DFT results

crystal, system, functional, remark, electronic part (gas phase) of the Gibbs activation barrier at 25 °C [kJ/mol], "ΔΔG‡_solv (continuum model, 25 °C) [kJ/mol]", ZPE contribution to ΔG‡ at 25 °C [kJ/mol], finite-temperature enthalpy correction to the Gibbs free energy barrier (without ZPVE) at 25 °C [kJ/mol], entropic contribution (−TΔS‡) to the Gibbs free energy of activation at 25 °C [kJ/mol]
wet-chemical oxidation of the silicon–germanium bond in SiF3–Ge(SiH3)3 (SiGe cluster model) by aqueous peracetic acid, "stepwise oxidative pathway, 1 M etchant, 3 added explicit waters", ωB97M-V/SMD//B3LYP-D4, this method missed its lab check; ωB97M-V's barriers for Ge and SiGe are far above those from measured etch rates, 22.8, -56.2, 10.0, -4.7, 68.9
"aqueous Si–N hydrolysis (cluster: SiF3-N(CH3)SiH3, model for: SiCN, reagent: H2O, assisting species: H3PO4)", "with 3 extra explicit water molecules and 1 M etchant, via an associative route", ωB97M-V/SMD//B3LYP-D4, this method missed its lab check; ωB97M-V's Si-N barriers are far below those from measured etch rates, 87.8, -35.0, -3.6, -0.2, -0.8
oxidation of the Ge–Si bond in the SiGe cluster model Ge(SiH3)3-SiH3 by HO2⁻ in water, "stepwise oxidative pathway, 1 M etchant, 3 added explicit waters", ωB97M-V/SMD//B3LYP-D4, this method missed its lab check; a lower path may exist; ωB97M-V's barriers for Ge and SiGe are far above those from measured etch rates, 60.9, -15.2, -8.3, 2.0, -5.6
"aqueous OH⁻ etching of the ring Si–Si bond SiH(OH)-SiH2 in SiH(OH)(SiH2)4, a cluster model of a-Si", "with 3 extra explicit water molecules and 1 M etchant, via an associative route", ωB97M-V/SMD//B3LYP-D4, this method missed its lab check, 64.1, -14.7, -14.6, -0.7, 0.8